Relaxed structures from a DFT study of W on C's site at the 30° Shockley partial in C (Fd-3m)

They can include metastable forms and reference structures, such as a clean host or a free molecule. Learned potentials proposed many of the starting structures, and made any amorphous part.

The defect in the dipole's cell (C575W), relaxed in r2SCAN:
576
Lattice="13.4648 -12.3769 0.6472 12.7765 12.3769 -0.4994 0 0 10.0687" pbc="T T T"
C 7.856 5.923 -0.175
C 10.805 3.853 -0.056
C 16.611 4.383 -0.074
C 12.252 5.91 -0.052
C 16.606 5.913 -0.084
C 9.327 6.433 -0.109
C 18.054 6.428 -0.127
C 9.342 7.985 -0.09
C 9.395 1.783 -0.023
C 13.748 1.8 0.005
C 10.838 2.31 -0.017
C 15.172 2.321 -0.022
C 15.166 3.862 -0.044
C 12.258 4.369 -0.043
C 13.707 6.422 -0.048
C 13.718 7.961 -0.033
C 10.819 8.488 -0.041
C 15.17 8.47 -0.042
C 10.862 10.03 0.008
C 15.195 10.009 -0.007
C 12.335 10.545 0.033
C 8.113 -0.294 0.134
C 12.387 -0.264 0.085
C 9.502 0.236 0.077
C 8.14 -1.857 0.206
C 18.384 -4.355 0.308
C 6.736 -3.946 0.312
C 6.734 -2.459 0.303
C 5.279 -4.433 0.376
C 19.859 -3.825 0.378
C 19.869 -2.251 0.358
C 3.853 -1.862 0.469
C 21.406 -1.783 0.591
C 3.888 -0.283 0.561
C 2.509 0.25 0.624
C 20.426 1.834 0.637
C 2.636 1.816 0.742
C 25.886 -0.264 0.765
C 21.588 -0.243 0.806
C 24.467 0.264 0.798
C 4.133 2.317 0.805
C 20.296 0.42 0.926
C 21.753 2.383 0.88
C 4.165 3.865 0.864
C 21.703 3.906 0.98
C 5.645 4.362 0.978
C 7.121 6.451 1.047
C 8.603 3.845 1.14
C 18.798 4.378 1.115
C 18.783 5.913 1.107
C 6.026 -0.439 1.202
C 18.962 -0.194 1.225
C 7.18 1.745 1.155
C 15.886 1.809 1.224
C 8.633 2.295 1.188
C 17.294 2.341 1.19
C 12.992 3.855 1.225
C 17.339 3.874 1.175
C 10.065 4.367 1.18
C 14.439 4.371 1.216
C 10.059 5.915 1.169
C 14.432 5.908 1.206
C 11.523 6.426 1.2
C 15.882 6.42 1.187
C 11.538 7.969 1.219
C 15.888 7.952 1.196
C 13.002 8.479 1.235
C 14.56 -0.262 1.333
C 11.649 0.25 1.334
C 15.983 0.26 1.298
C 11.581 1.794 1.267
C 13.018 2.313 1.258
C 13.039 10.022 1.278
C 14.496 10.536 1.279
C 11.762 -10.545 1.376
C 13.217 -10.029 1.385
C 13.247 -8.485 1.427
C 14.708 -7.973 1.446
C 11.789 -4.377 1.45
C 13.233 -3.861 1.441
C 13.194 -2.321 1.408
C 10.284 -1.818 1.418
C 14.634 -1.805 1.399
C 10.221 -0.274 1.361
C 7.345 0.201 1.351
C 10.363 -7.96 1.458
C 10.361 -6.428 1.475
C 14.717 -6.429 1.464
C 11.805 -5.914 1.457
C 16.181 -5.916 1.496
C 16.17 -4.367 1.486
C 8.886 -3.887 1.495
C 17.636 -3.841 1.525
C 8.859 -2.349 1.464
C 17.603 -2.288 1.477
C 19.079 -1.734 1.507
C 19.119 -6.447 1.621
C 7.459 -5.948 1.559
C 7.45 -4.425 1.555
C 6.009 -1.913 1.55
C 20.596 -4.357 1.689
C 4.557 -3.921 1.658
C 4.573 -2.396 1.672
C 22.08 -3.866 1.803
C 4.74 0.212 1.794
C 22.116 -2.321 1.861
C 23.616 -1.82 1.924
C 1.789 -0.272 1.863
C 0.373 0.258 1.899
C 23.731 -0.256 2.047
C 22.325 0.269 2.094
C 4.867 1.766 2.059
C 22.368 1.834 2.173
W 19.584 1.781 2.298
C 6.385 2.248 2.304
C 6.385 3.826 2.287
C 20.973 4.401 2.287
C 7.855 5.923 2.342
C 19.541 3.899 2.358
C 7.856 4.357 2.358
C 16.614 4.378 2.446
C 16.608 5.91 2.433
C 9.326 6.434 2.41
C 18.058 6.419 2.388
C 9.34 7.987 2.429
C 9.387 1.781 2.497
C 13.755 1.799 2.53
C 17.755 1.789 2.509
C 10.835 2.308 2.502
C 15.18 2.32 2.51
C 10.804 3.852 2.462
C 15.168 3.859 2.476
C 12.258 4.368 2.474
C 12.252 5.91 2.465
C 13.708 6.422 2.469
C 13.72 7.962 2.483
C 10.817 8.488 2.478
C 15.175 8.472 2.473
C 10.858 10.031 2.528
C 15.208 10.013 2.507
C 13.923 -10.551 2.629
C 12.395 -0.264 2.602
C 16.706 -0.279 2.585
C 9.463 0.238 2.607
C 18.088 0.249 2.583
C 13.824 0.254 2.583
C 12.33 10.545 2.552
C 11.044 -10.021 2.665
C 15.393 -10.035 2.654
C 11.071 -8.48 2.703
C 15.429 -8.491 2.705
C 12.525 -7.97 2.696
C 12.53 -6.429 2.712
C 9.633 -5.923 2.749
C 13.984 -5.916 2.717
C 9.619 -4.392 2.74
C 13.969 -4.377 2.709
C 11.056 -3.868 2.709
C 15.42 -3.862 2.722
C 11.022 -2.328 2.678
C 15.378 -2.325 2.684
C 8.117 -1.839 2.727
C 12.455 -1.808 2.655
C 16.821 -1.804 2.69
C 8.021 -0.304 2.661
C 16.903 -7.986 2.755
C 8.194 -6.451 2.79
C 16.914 -6.433 2.774
C 18.384 -5.92 2.841
C 18.382 -4.354 2.826
C 6.717 -3.907 2.832
C 6.701 -2.359 2.823
C 5.278 -4.428 2.891
C 19.856 -3.821 2.897
C 19.86 -2.243 2.884
C 3.888 -1.861 2.982
C 21.393 -1.772 3.116
C 3.993 -0.303 3.064
C 2.557 0.245 3.122
C 25.877 -0.263 3.287
C 21.563 -0.227 3.344
C 24.458 0.265 3.325
C 2.647 1.811 3.252
C 4.139 2.31 3.316
C 4.167 3.863 3.378
C 21.697 3.912 3.532
C 5.646 4.36 3.493
C 20.266 0.441 3.636
C 21.723 2.398 3.558
C 18.794 4.384 3.634
C 18.781 5.916 3.629
C 7.12 6.451 3.563
C 7.159 1.738 3.681
C 8.626 2.289 3.707
C 8.6 3.842 3.657
C 12.992 3.854 3.743
C 17.336 3.876 3.703
C 10.064 4.365 3.697
C 14.438 4.371 3.734
C 10.059 5.914 3.686
C 14.432 5.907 3.723
C 11.524 6.425 3.717
C 15.88 6.42 3.703
C 11.539 7.968 3.735
C 15.886 7.95 3.713
C 11.652 0.249 3.844
C 15.979 0.258 3.845
C 11.582 1.794 3.783
C 15.883 1.809 3.81
C 13.019 2.313 3.778
C 17.288 2.344 3.778
C 13.003 8.479 3.751
C 13.042 10.021 3.791
C 14.5 10.536 3.791
C 11.756 -10.544 3.901
C 13.214 -10.028 3.901
C 13.245 -8.485 3.945
C 13.193 -2.322 3.927
C 10.285 -1.819 3.929
C 14.632 -1.806 3.921
C 10.228 -0.273 3.868
C 14.558 -0.263 3.862
C 18.925 -0.216 3.88
C 7.268 0.199 3.935
C 10.361 -7.96 3.989
C 14.707 -7.973 3.963
C 10.36 -6.429 3.996
C 14.716 -6.429 3.982
C 11.804 -5.914 3.977
C 16.179 -5.917 4.014
C 11.788 -4.378 3.968
C 16.167 -4.37 4.005
C 8.886 -3.888 4.005
C 13.232 -3.862 3.959
C 17.631 -3.846 4.046
C 8.86 -2.349 3.975
C 17.596 -2.299 4.001
C 19.064 -1.749 4.044
C 20.4 1.838 3.966
C 19.119 -6.448 4.137
C 7.458 -5.948 4.066
C 7.451 -4.426 4.06
C 20.594 -4.356 4.208
C 4.553 -3.924 4.178
C 4.564 -2.403 4.206
C 5.984 -1.909 4.159
C 22.077 -3.862 4.322
C 22.108 -2.311 4.383
C 23.612 -1.817 4.445
C 1.802 -0.273 4.368
C 4.661 0.218 4.376
C 0.384 0.257 4.404
C 5.971 -0.436 4.523
C 23.723 -0.257 4.579
C 22.312 0.286 4.642
C 4.847 1.775 4.587
C 22.433 1.853 4.742
C 6.378 2.259 4.824
C 6.382 3.829 4.805
C 20.964 4.42 4.814
C 19.511 3.914 4.893
C 7.855 4.358 4.875
C 7.856 5.922 4.859
C 9.327 6.433 4.925
C 18.052 6.43 4.904
C 9.342 7.985 4.944
C 9.395 1.783 5.011
C 18.091 1.834 5.009
C 10.838 2.31 5.018
C 15.169 2.319 5.043
C 19.52 2.4 4.987
C 10.806 3.853 4.978
C 15.164 3.862 4.996
C 12.258 4.369 4.991
C 16.609 4.386 4.964
C 12.252 5.91 4.981
C 16.604 5.915 4.95
C 13.707 6.422 4.986
C 13.719 7.961 5
C 10.819 8.487 4.993
C 15.17 8.47 4.99
C 10.862 10.029 5.043
C 15.196 10.009 5.026
C 13.928 -10.551 5.141
C 12.387 -0.265 5.121
C 16.738 -0.247 5.116
C 9.503 0.236 5.111
C 13.815 0.254 5.105
C 18.165 0.289 5.09
C 13.747 1.799 5.057
C 12.338 10.544 5.067
C 11.08 -10.018 5.203
C 15.398 -10.037 5.167
C 11.084 -8.476 5.227
C 15.431 -8.492 5.22
C 12.531 -7.966 5.216
C 12.534 -6.426 5.231
C 13.986 -5.914 5.235
C 13.971 -4.373 5.227
C 11.054 -3.867 5.227
C 15.424 -3.857 5.241
C 11.018 -2.327 5.195
C 15.383 -2.316 5.203
C 8.14 -1.857 5.239
C 12.451 -1.808 5.173
C 16.831 -1.789 5.212
C 8.113 -0.294 5.167
C 16.904 -7.988 5.271
C 8.183 -6.437 5.312
C 16.914 -6.435 5.291
C 9.629 -5.92 5.268
C 9.615 -4.388 5.258
C 18.38 -4.358 5.345
C 6.735 -3.946 5.343
C 6.734 -2.459 5.335
C 18.384 -5.922 5.359
C 5.279 -4.432 5.406
C 19.855 -3.826 5.417
C 19.851 -2.252 5.404
C 3.853 -1.861 5.5
C 21.381 -1.765 5.641
C 3.889 -0.283 5.592
C 2.512 0.25 5.656
C 25.896 -0.265 5.798
C 24.485 0.264 5.835
C 2.639 1.816 5.774
C 4.135 2.317 5.838
C 21.524 -0.209 5.907
C 4.165 3.865 5.898
C 21.69 2.395 6.041
C 21.694 3.917 6.044
C 5.645 4.361 6.012
C 18.776 5.942 6.144
C 7.121 6.449 6.08
C 6.026 -0.439 6.234
C 7.18 1.745 6.189
C 20.226 1.926 6.2
C 8.633 2.295 6.221
C 8.603 3.845 6.173
C 17.339 3.886 6.212
C 10.065 4.367 6.214
C 18.778 4.433 6.151
C 10.06 5.914 6.202
C 14.431 5.91 6.241
C 11.524 6.425 6.234
C 15.88 6.424 6.221
C 15.887 7.955 6.229
C 11.579 1.795 6.304
C 15.924 1.812 6.295
C 13.015 2.313 6.298
C 17.352 2.347 6.253
C 12.991 3.855 6.261
C 14.437 4.373 6.252
C 11.54 7.968 6.252
C 13.003 8.479 6.269
C 13.042 10.021 6.31
C 14.499 10.536 6.312
C 11.784 -10.541 6.422
C 13.23 -10.027 6.422
C 13.195 -2.32 6.444
C 14.634 -1.801 6.437
C 10.22 -0.273 6.395
C 14.56 -0.257 6.374
C 18.883 -0.204 6.366
C 7.345 0.201 6.385
C 11.647 0.25 6.369
C 15.985 0.266 6.352
C 13.253 -8.483 6.462
C 10.363 -7.956 6.503
C 14.711 -7.972 6.48
C 10.359 -6.426 6.513
C 14.718 -6.428 6.499
C 11.806 -5.912 6.493
C 16.18 -5.917 6.531
C 11.789 -4.376 6.485
C 16.168 -4.369 6.522
C 8.886 -3.883 6.529
C 13.233 -3.86 6.476
C 8.859 -2.347 6.498
C 17.595 -2.299 6.518
C 10.284 -1.817 6.452
C 20.215 0.44 6.501
C 7.455 -5.933 6.593
C 7.45 -4.416 6.589
C 17.63 -3.846 6.563
C 6.009 -1.911 6.583
C 19.054 -1.748 6.553
C 19.119 -6.448 6.655
C 20.597 -4.361 6.723
C 4.556 -3.916 6.69
C 4.573 -2.394 6.705
C 22.081 -3.867 6.834
C 4.74 0.212 6.828
C 22.116 -2.319 6.893
C 1.796 -0.273 6.896
C 0.386 0.257 6.931
C 23.622 -1.82 6.954
C 23.757 -0.256 7.071
C 22.371 0.277 7.133
C 4.868 1.765 7.093
C 22.414 1.86 7.225
C 6.385 2.248 7.338
C 6.385 3.825 7.321
C 20.965 4.432 7.321
C 19.503 2.468 7.385
C 19.5 3.954 7.384
C 7.856 4.357 7.392
C 7.856 5.921 7.376
C 9.327 6.432 7.442
C 18.051 6.442 7.422
C 9.385 1.782 7.531
C 18.085 1.856 7.499
C 10.832 2.308 7.537
C 15.194 2.323 7.544
C 10.803 3.852 7.496
C 15.17 3.864 7.51
C 12.257 4.369 7.509
C 16.611 4.388 7.478
C 12.251 5.911 7.499
C 16.605 5.919 7.467
C 13.707 6.424 7.503
C 9.343 7.984 7.46
C 13.72 7.963 7.517
C 10.819 8.486 7.51
C 15.175 8.473 7.508
C 15.209 10.014 7.542
C 12.393 -0.262 7.637
C 16.717 -0.24 7.627
C 9.462 0.239 7.641
C 13.821 0.256 7.618
C 18.114 0.291 7.572
C 13.76 1.801 7.565
C 10.863 10.028 7.558
C 12.336 10.544 7.584
C 13.938 -10.55 7.662
C 11.075 -10.013 7.699
C 15.401 -10.035 7.688
C 11.086 -8.473 7.738
C 15.434 -8.49 7.739
C 12.534 -7.964 7.73
C 12.535 -6.425 7.747
C 13.972 -4.372 7.744
C 11.056 -3.865 7.744
C 11.022 -2.326 7.712
C 15.384 -2.314 7.719
C 12.455 -1.806 7.69
C 16.83 -1.786 7.727
C 8.021 -0.302 7.695
C 16.905 -7.986 7.789
C 8.186 -6.432 7.826
C 16.915 -6.433 7.809
C 9.632 -5.916 7.784
C 13.987 -5.913 7.752
C 9.618 -4.387 7.775
C 15.424 -3.856 7.758
C 8.117 -1.837 7.762
C 18.385 -5.921 7.876
C 5.274 -4.416 7.926
C 18.383 -4.357 7.861
C 6.715 -3.898 7.867
C 19.859 -3.828 7.93
C 6.7 -2.355 7.858
C 19.862 -2.259 7.911
C 3.888 -1.86 8.017
C 21.405 -1.776 8.142
C 3.994 -0.303 8.099
C 2.559 0.245 8.157
C 20.273 0.439 8.204
C 25.89 -0.265 8.317
C 21.6 -0.219 8.348
C 24.482 0.264 8.349
C 2.65 1.811 8.288
C 4.14 2.31 8.352
C 4.168 3.862 8.413
C 20.256 1.925 8.504
C 21.705 2.4 8.497
C 21.7 3.92 8.542
C 5.646 4.36 8.528
C 7.122 6.449 8.598
C 7.158 1.738 8.716
C 8.625 2.289 8.741
C 8.599 3.842 8.692
C 17.341 3.887 8.727
C 10.063 4.365 8.731
C 18.78 4.435 8.661
C 10.059 5.914 8.72
C 18.777 5.943 8.66
C 15.879 6.422 8.739
C 15.886 7.952 8.749
C 18.957 -0.196 8.788
C 11.58 1.795 8.815
C 15.926 1.814 8.804
C 13.017 2.313 8.808
C 17.355 2.349 8.757
C 12.992 3.856 8.776
C 14.438 4.373 8.767
C 14.431 5.909 8.757
C 11.524 6.425 8.752
C 11.539 7.969 8.769
C 13.003 8.479 8.786
C 13.042 10.021 8.826
C 14.5 10.536 8.827
C 11.788 -10.541 8.924
C 13.231 -10.026 8.931
C 10.227 -0.272 8.902
C 14.56 -0.256 8.891
C 11.651 0.25 8.877
C 15.984 0.268 8.865
C 13.254 -8.482 8.977
C 10.366 -7.953 9.013
C 14.712 -7.971 8.997
C 10.361 -6.424 9.028
C 14.719 -6.427 9.016
C 11.807 -5.911 9.01
C 16.182 -5.914 9.048
C 11.79 -4.375 9.002
C 16.171 -4.366 9.038
C 8.887 -3.883 9.04
C 13.234 -3.859 8.993
C 8.86 -2.347 9.01
C 13.195 -2.319 8.961
C 17.605 -2.289 9.029
C 10.285 -1.817 8.964
C 14.635 -1.8 8.954
C 7.268 0.2 8.971
C 7.456 -5.933 9.1
C 7.45 -4.417 9.096
C 17.636 -3.841 9.078
C 19.078 -1.735 9.051
C 19.12 -6.448 9.171
C 20.598 -4.36 9.239
C 4.552 -3.92 9.215
C 4.563 -2.402 9.244
C 5.983 -1.908 9.195
C 22.082 -3.868 9.351
C 22.121 -2.322 9.407
C 1.802 -0.273 9.405
C 4.661 0.218 9.412
C 0.385 0.257 9.439
C 23.62 -1.821 9.47
C 5.97 -0.436 9.56
C 23.736 -0.258 9.584
C 22.332 0.28 9.629
C 4.847 1.775 9.623
C 22.448 1.851 9.692
C 19.538 2.409 9.766
C 6.381 3.829 9.84
C 20.969 4.422 9.827
C 6.377 2.259 9.859
C 19.519 3.916 9.869
C 7.855 4.358 9.91
C 18.178 0.302 10.05
C 18.106 1.837 9.992
C 16.745 -0.24 10.122
C 13.815 0.254 10.132
C 13.93 -10.551 10.177
C 11.089 -10.019 10.191
C 15.398 -10.037 10.204
C 11.088 -8.476 10.248
C 12.533 -7.965 10.245
C 11.019 -2.327 10.229
C 15.388 -2.312 10.234
C 12.452 -1.807 10.207
C 16.84 -1.782 10.237
C 15.432 -8.492 10.255
C 16.905 -7.988 10.306
C 8.185 -6.435 10.34
C 12.535 -6.425 10.263
C 16.915 -6.434 10.325
C 9.631 -5.918 10.3
C 13.988 -5.913 10.269
C 9.615 -4.387 10.292
C 13.973 -4.372 10.261
C 11.054 -3.866 10.261
C 15.427 -3.854 10.273
C 18.385 -5.92 10.393
